Simulation summary

VB3 (R-3m) | HSE (remark: doubtful: it includes the strain energy of another functional's geometry) | formation energy -0.6 eV/atom
tetragonal Nb₅Mo₃ (#123), (110) facet, 4.5 Å thick film | HSE (remark: doubtful: it includes the strain energy of another functional's geometry) | surface energy 2.7 J/m2
LaTaGe, slab cut parallel to the (100) plane, slab thickness of about 8 Å, indexed in the ordered cell, La atoms nearest the surface replaced with Ce | HSE (remark: doubtful: this k-mesh is coarse for a metal) | work function 3.5 eV
tetragonal ordered RuGe₀.₅Sn₀.₅ (#123) | optB88-vdW | density of states within about 0.4 eV of the Fermi level 0.339 states/eV per atom
W2ReO9 (Cmmm) | r²SCAN | lattice constant a 7.407 Å | lattice constant b 12.75 Å | lattice constant c 3.792 Å
triclinic ZnCd₄S₄Se (#1) | HSE | computed band gap 2.1 eV
Cd4HgZn3Se8 (Cm) | r²SCAN | computed widest gap near the Fermi level 0.843 eV | computed gap between filled and empty levels 0.843 eV
VPd12 (Im-3) | r2SCAN+SOC | density of states within about 0.4 eV of the Fermi level 1.189 states/eV per atom
cubic VOs (#221), neutral vacancy on the Os sublattice, 32 atoms per supercell | SCAN+rVV10 | density of states within about 0.4 eV of the Fermi level 0.826 states/eV per atom | spin polarisation near the Fermi level 43.13 % | net spin moment of the cell 10.71 μB | largest spin moment on one atom 0.973 μB
triclinic H₈CdCuO₄Cl₄ (#2), Br-for-Cl substitution (2-fold site), 1/12 substitution | GGA-PBEsol (remark: doubtful) | net spin moment of the cell 3 μB
tetragonal IrNi₅Zn₄ (#123), (110) facet, 5.6 Å thick film | r²SCAN | surface energy 2.1 J/m2
trigonal SrLaCu₂As₂ (#164), Sc-for-Sr substitution, 1/4 substitution | HSE | density of states within about 0.4 eV of the Fermi level 0.367 states/eV per atom
ScZn2Ge (P4/mmm) | GGA-PBEsol | density of states within about 0.4 eV of the Fermi level 0.302 states/eV per atom
Au2Sn3 (R-3c) | LDA | density of states within about 0.2 eV of the Fermi level 0.447 states/eV per atom
monoclinic NpSeO₅ (#11), nanosheet, 2-layer-thick film | EV93 | magnetic moment 0.1 μB/atom
tetragonal GdTl₉Te₆ (#87), Cd-for-Tl substitution (9-fold site), 1/18 substitution | r²SCAN (remark: doubtful) | net spin moment of the cell 14 μB | largest spin moment on one atom 7.065 μB